Within r²SCAN+rVV10, the etch step (*GeH)(*Si)2Si(OH) + HF(g) + HF(g) → (*Si)2SiF(OH) + *GeH2 + HF(g) (HF breaking the Si-Ge dimer bond, with a second HF as the proton's relay) on Si0.5Ge0.5(100), with OH on each dimer's Si and H on its Ge, on alternate sides of the row (at the Si that starts bonded to O at 1.66, Si at 2.35, Si at 2.36 and Ge at 2.47 Å, whose 2.47 Å bond breaks, 1.22 nm² cell) (remark: not checked against measurements; one random arrangement of the alloy) is found to have a co-adsorption energy of the two reactant molecules (negative if bound) of -1.46 eV, a relative energy of the separated products (separated reactants = 0) of -1.51 eV, a reaction energy from separated reactants to separated products at the most favorable site found of -1.56 eV, a final-state energy relative to the separated reactants (products still adsorbed) of -1.98 eV and an energy required to desorb the volatile reaction product of 0.48 eV.
The etch step (*O)SiF3 + HF(g) + NH3(g) → *OH + NH3(g) + SiF4(g) (HF breaking the last Si-O back bond, with NH3 as the proton's relay; once the site has reacted with 2 HF) on a-SiO2 surface, OH coverage 4.1 nm⁻² (four-coordinate silicon site, initial bond distances 1.57, 1.57 and 1.57 Å to fluorine and 1.59 Å to oxygen, 1.45 nm² cell) was studied in r²SCAN+rVV10 (remark: not checked against measurements; a proton is already shared or passed in the adsorbed state; a structure isn't fully relaxed; one patch of a glass that a learned potential made; one site of one small amorphous model; the surface is metastable, as it has a lower form), where its co-adsorption energy of both molecules before reaction (negative if bound) equals -1.82 eV.
The etch step (*N)SnF3 + HF(g) + H2O(g) → *NH + H2O(g) + SnF4(g) (HF breaking the last Sn-N back bond, with H2O as the proton's relay; once the site has reacted with 2 HF; Sn in place of the reacting Si atom; the site also has a dative bond to *NH; the site also has a dative bond to *NH2) on (0001) surface of β-Si3N4 terminated by NH2 (6.0 nm⁻²) and NH (6.0 nm⁻²) (1.50 nm² slab model) was studied in r²SCAN+rVV10 (remark: not checked against measurements; a proton is already shared or passed in the adsorbed state), where its co-adsorption energy of the two reactant molecules (negative if bound) equals -1.53 eV.
Within HSE06-D3(BJ)//r²SCAN+rVV10 with a CCSD(T) cluster correction, the etch step (*Si)(*SiH)Si(OH)2 + H2O(g) + NH3(g) → (*SiH)Si(OH)3 + *SiH + NH3(g) (H2O breaking the Si-Si back bond, with NH3 as the proton's relay; once the site has reacted with 1 H2O) on Si(110) surface with each topmost Si atom bonded to one H atom (1.25 nm² slab model) (remark: not checked against measurements) is found to have a co-adsorption energy of the two reactant molecules (negative if bound) of -0.89 eV, a relative energy of the separated products (separated reactants = 0) of -1.55 eV, a final-state energy relative to the separated reactants (products still adsorbed) of -1.63 eV and an energy required to desorb the volatile reaction product of 0.08 eV.
The etch step (*NH)(*O)SiF2 + HF(g) + H2O(g) → (*O)SiF3···*NH2 + H2O(g) (HF adding across the Si-N back bond, with H2O as the proton's relay; once the site has reacted with 1 HF) on amorphous Si2N2O with 1.7 NH2, 3.4 OH and 3.4 NH per nm² (at the Si that starts bonded to F at 1.58, F at 1.60, O at 1.62 and N at 1.68 Å, 1.18 nm² cell) was studied in r²SCAN+rVV10 (remark: not checked against measurements; one patch of a glass that a learned potential made; one site of one small amorphous model; the surface is metastable, as it has a lower form), where its co-adsorption energy of the two reactant molecules (negative if bound) equals -1.71 eV.
Within HSE06-D3(BJ)//r²SCAN+rVV10, the etch step (*Ge)(*GeH)2GeH + HF(g) + H2O(g) → (*GeH)2GeHF + *GeH + H2O(g) (HF breaking the Ge-Ge back bond, with H2O as the proton's relay) on Ge(110) surface with each topmost Ge atom bonded to one H atom (1.36 nm² slab model) (remark: not checked against measurements) is found to have a co-adsorption energy of the two reactant molecules (negative if bound) of -0.65 eV, a relative energy of the separated products (separated reactants = 0) of 0.39 eV, a final-state energy relative to the separated reactants (products still adsorbed) of 0.33 eV and an energy required to desorb the volatile reaction product of 0.06 eV.
Within HSE06-D3(BJ)//r²SCAN+rVV10, the etch step *Mg + *OH + HF(g) + NH3(g) → *Mg-F + H2O(g) + NH3(g) (HF turning OH into H2O, with NH3 as the proton's relay) on hydroxylated MgO(111) slab bearing 13.1 bridging OH per nm² (0.91 nm² slab model) (remark: not checked against measurements) is found to have a co-adsorption energy of the two reactant molecules (negative if bound) of -1.19 eV and a reaction energy from separated reactants to separated products at the most favorable site found of -0.87 eV.
Within rev-vdW-DF2//r²SCAN+rVV10, the etch step *Ga + *OH + HF(g) + NH3(g) → *Ga-F + H2O(g) + NH3(g) (HF turning OH into H2O, with NH3 as the proton's relay) on GaN(10-10) with coadsorbed OH (one on each surface Ga) and H (one on each surface N) (0.99 nm² slab model) (remark: not checked against measurements) is found to have a co-adsorption energy of the two reactant molecules (negative if bound) of -1.32 eV, a relative energy of the separated products (separated reactants = 0) of -0.23 eV, a reaction energy from separated reactants to separated products at the most favorable site found of -0.23 eV, a final-state energy relative to the separated reactants (products still adsorbed) of -1.25 eV and an energy required to desorb both gaseous products of 1.03 eV.
Within HSE06-D3(BJ)//r²SCAN+rVV10, the etch step *AlF2 + *O + HF(g) + HF(g) → *AlF2-F + *O-H + HF(g) (HF splitting its H-F bond over AlF2 and O, with a second HF as the proton's relay) on a-Al2O3 surface at a coverage of 7.2 F nm⁻² (Al site starting with two Al–F bonds (1.65, 1.72 Å) and two Al–O bonds (1.79, 1.82 Å), 1.11 nm² periodic cell) (remark: not checked against measurements; one patch of a glass that a learned potential made; one site of one small amorphous model; the surface is metastable, as it has a lower form) is found to have a co-adsorption energy of the two reactant molecules (negative if bound) of -1.79 eV, a relative energy of the separated products (separated reactants = 0) of -0.36 eV and a final-state energy relative to the separated reactants (products still adsorbed) of -1.11 eV.
The etch step *ZrF2 + *O + HF(g) + HF(g) → *ZrF2-F + *O-H + HF(g) (HF splitting its H-F bond over ZrF2 and O, with a second HF as the proton's relay) on fluorinated monoclinic ZrO2(001), with 7.5 bridging F per nm² (1.07 nm² cell) was studied in RPBE//r²SCAN+rVV10 (remark: not checked against measurements), where its co-adsorption energy of the two reactant molecules (negative if bound) equals -0.71 eV, its relative energy of the separated products (separated reactants = 0) equals -0.87 eV, its final-state energy relative to the separated reactants (products still adsorbed) equals -1.18 eV and its energy required to desorb the volatile reaction product equals 0.31 eV.
Within r²SCAN+rVV10, the etch step *GaF3 + *O + HF(g) + H2O(g) → *GaF3-F + *O-H + H2O(g) (HF splitting its H-F bond over GaF3 and O, with H2O as the proton's relay) on fluorinated beta-phase Ga2O3(010) carrying 2.9 on-top F and 8.7 bridging F per nm² (1.37 nm² slab model) (remark: not checked against measurements; the surface is metastable, as it has a lower form) is found to have a co-adsorption energy of the two reactant molecules (negative if bound) of -2.82 eV and a relative energy of the separated products (separated reactants = 0) of -0.96 eV.